- molybdenum mononitride (MoN) (Pnma, orthorhombic), nitrogen-site palladium (Pd$_{\mathrm{N}}$), rich limits set by the pure elements or spontaneous vacancies, ignoring other compounds: DFT-r2SCAN (remark: not checked against measurements; the perfect host can distort, which makes this less sure) heat of solution of bulk palladium at the Mo-rich limit 5.12 eV, heat of solution of bulk palladium at the N-rich limit 6.14 eV